DFT results

According to r2SCAN+rVV10, Ti3Te4Se2 (P3m1) has a modulus of rigidity of 20.7 GPa, a modulus of elasticity in tension of 51.1 GPa, a ν of 0.23, a density of 5.83 g cm⁻³, a bulk modulus under hydrostatic loading of 28.3 GPa and a universal elastic anisotropy (A_U) of 1.7.
At the r2SCAN+U level, TlNp2F8 (C2/m) shows an abs(m_spin) on Np (SOC) of 2.94 μ_B.
According to r²SCAN, YNi2As2 (P4/nmm) has a DOS(E_F) of 0.33 per eV per atom.
According to r2SCAN+U, K2PuBr2Cl4 (C2/m) has a centre of gravity of the occupied Br 4p states with respect to the top of the valence band of -0.96 eV, a Cl 3p PDOS per atom integrated over occupied states of 5.4 and a centre of gravity of the occupied Cl 3p states with respect to the top of the valence band of -1.64 eV.
According to r2SCAN shifted to the HSE06 gap + spin-orbit coupling, Rb2HfIBr5 (I4mm) has a n_∞ of 1.91, a high-frequency relative permittivity of 3.64, a n at 589 nm of 1.98, a double refraction at long wavelengths of 0.026, a birefringence at a wavelength of 589 nm of 0.036 and a V_d of 17.
According to r²SCAN, GdIrIn (P-62m) has a Fermi-level DOS projected onto Gd 5d orbitals (per eV per Gd atom) of 0.64, a Fermi-level DOS projected onto Gd 4f orbitals (per eV per Gd atom) of 0.045, a Fermi-level DOS projected onto Ir 5d orbitals (per eV per Ir atom) of 0.47, a Fermi-level DOS projected onto In 5s orbitals (per eV per In atom) of 0.049 and a Fermi-level DOS projected onto In 5p orbitals (per eV per In atom) of 0.58.
According to r2SCAN+rVV10, CrS2 (R3m) has a single-crystal elastic constant C11 of 157 GPa, a single-crystal elastic constant C12 of 25.4 GPa, a single-crystal elastic constant C13 of 10.5 GPa, a single-crystal elastic constant C33 of 40.9 GPa, a single-crystal elastic constant C44 of 12.6 GPa and a single-crystal elastic constant C14 of 3.2 GPa.
According to r2SCAN+rVV10, RbCeS2 (R-3m) has an electric field gradient V_zz at Rb of -5.04 ×10²¹ V/m², a rubidium electric field gradient (EFG) asymmetry parameter of 0.00, an abs(C_Q) for Rb of 16.3 MHz, a Rb NQR frequency ν_NQR (highest line) of 8.14 MHz, an electric field gradient V_zz at S of 0.29 ×10²¹ V/m² and a sulfur electric field gradient (EFG) asymmetry parameter of 0.00.